DFT results

We ran PBE on a K substitutional on Sr ($\mathrm{K_{Sr}}$) in As1 P1 Pd2 Sr1 (P4mm) (16.7% K) and found that its lattice parameter a is 4.284 angstrom, its unit-cell edge length c is 5.335 angstrom, its avg. dopant–NN distance (16 neighbors) is 3.373 angstrom and its lattice volume change on a per-atom basis is 0.027 %.

When a neutral Ga-on-S antisite defect ($\mathrm{Ga_{S}}$) in Ga4 S1 Se3 (P3m1) (under -2.4% of biaxial strain in the (0001) plane, 32-atom cell, from the pure elements) is calculated with PBE+D3(BJ), the E$_{f}$ is 3.3 eV.

When the (100) surface of Al3PAs2 (I-4m2) (9.9 Å film) is calculated with r2SCAN (remark: doubtful: it includes the strain energy of another functional's geometry), the specific surface energy is 0.9 J m⁻².

When a neutral Ga-on-In antisite defect ($\mathrm{Ga_{In}}$) in Ga1 In1 P2 (P3m1) (36-atom cell, from the pure elements) is calculated with PBEsol+D3(BJ) (remark: doubtful: it includes the strain energy of another functional's geometry), the E$_{f}$ is -0.3 eV.

We ran PBE on the (11-20) surface of GaBP2 (R3m) (7.0 Å film) and found that its theoretical E$_{gap}$ is 0.8 eV.

We ran PBEsol on Lu1 N3 Sc2 (10$\bar{1}$0) (P$\bar{3}$m1) (8.4 Å film) and found that its E$_{vac}$ − E$_{F}$ is 3.7 eV.

When a neutral Ni-on-Co antisite in CoNiCu (P3m1) (27-atom cell, from the pure elements) is calculated with PBE, the E$_{f}$ is -0.1 eV.

We ran MACE-MPA-0 (machine-learned potential) on a neutral Zr interstitial in ZrPtSe3Te (P3m1) (24-atom cell, from the pure elements) (remark: doubtful: it includes the strain energy of another functional's geometry) and found that its E$_{f}$ is -1.5 eV.

When a neutral P-on-As antisite defect ($\mathrm{P_{As}}$) (site 4 of 5) in Al5 As5 Ga2 P2 (Cm) (42-atom cell, from the pure elements) is calculated with SevenNet-0 (machine-learned potential), the E$_{f}$ is -0.3 eV.

When Al1 La1 O8 Ta2 (C2) is calculated with PBE0@PBE, the theoretical largest gap near E$_{F}$ is 5.891 eV and the theoretical HOMO-LUMO gap is 5.891 eV.

When the neutral F vacancy ($\mathrm{V_{F}}$) (next to 4 Cs and 2 K) in Cs1 F2 K1 (P4/mmm) (32-atom cell, from the pure elements) is calculated with SevenNet-0+D3(BJ) (machine-learned potential), the E$_{f}$ is 3.7 eV.

We ran PET-OMat-S+D3(BJ) (machine-learned potential) on a two-dimensional crystal of Mo1 S3 Te1 W1 (Pm) (1 layer) and found that its heat of formation is -0.7 eV atom⁻¹.

We ran PBEsol on Ge1 O8 Si2 Sn1 (P1) and found that its theoretical density is 3.364 g/cc, its average distance from each atom to its closest neighbor is 1.684 angstrom, its lattice parameter a is 5.035 angstrom, its unit-cell parameter b is 5.042 angstrom, its unit-cell edge length c is 7.303 angstrom and its mean Sn–neighbor distance (5 nearest neighbors) is 2.196 angstrom.

When Ge2 Ir1 Ru1 (010) (Pmn2$_{1}$) (17.6 Å film) is calculated with PBE, the E$_{vac}$ − E$_{F}$ is 4.8 eV.

We ran PBEsol on a (110) surface slab of Cs (about 8 Å thick, with Cd for the outermost Cs) and found that its DOS within ~0.2 eV of E$_{F}$ is 0.916 states/eV per atom.

When a two-dimensional crystal of Hf1 Pt2 S8 Sn1 is calculated with PBE, the CBM depth below vacuum is 5.2 eV.